At the SevenNet-0 (machine-learned potential) level, Ga₂Cu₂ScY [P-3m1, no. 164] (under 9 GPa pressure) (remark: without LO-TO splitting) shows a highest phonon wavenumber at q = 0 (without LO–TO splitting) of 229 cm^-1.

At the GGA-PBEsol level, ordered Ta₀.₅Nb₀.₅C [P-6, no. 174] (remark: without LO-TO splitting) shows a highest phonon wavenumber at q = 0 (without LO–TO splitting) of 785 cm^-1.

At the r²SCAN level, CuAgPS₄ [I-4, no. 82] ((001) biaxial strain, ε = -4.5%) shows a strain perpendicular to the (001) plane of 7.426 %.

According to SevenNet-0 (machine-learned potential), YbWF6 [Fm-3m] has an incompressibility of 67 GPa.

At the RPA@r2SCAN level, Mo₄Ta [R-3m, no. 166] shows a ΔE_f of -0.11 eV/atom.

At the PET-MAD-S 1.6 (machine-learned potential) level, ScBi2O4Br [P4/mmm] shows a volume of 16.4 Å³ per atom.

According to r²SCAN, NiAs-type niobium monosulfide [P6₃/mmc, no. 194] (uniaxially strained by -1% along [1-100]) (remark: without LO-TO splitting) has a highest phonon wavenumber at q = 0 (without LO–TO splitting) of 380 cm^-1.

According to MACE-MPA-0 (machine-learned potential), ZnRuSr₂O₆ [C2/m, no. 12] has a ΔE_f of -1.99 eV/atom.

At the r²SCAN level, ordered Sc₀.₂₅In₀.₅Al₀.₂₅N [I-4, no. 82] shows a lattice parameter along the a axis of 4.802 Å, a c-axis length of 9.621 Å, a crystallographic density D_x of 5.352 g/cm³ and an avg. NN distance r_NN of 1.995 Å.

At the GGA-PBEsol level, Cd4HgS5 [I-4m2] shows a lowest q = 0 optical phonon frequency ν_opt (minus sign if imaginary) of 28.57 cm^-1.

According to GGA-PBEsol, ordered Cs₀.₅Li₀.₅TaO₃ [Pmm2, no. 25] has a theoretical E_g (direct) of 2.350 eV.

According to r²SCAN, NbTa₂AsP₂ [Amm2, no. 38] (remark: without LO-TO splitting) has a highest phonon wavenumber at q = 0 (without LO–TO splitting) of 376 cm^-1.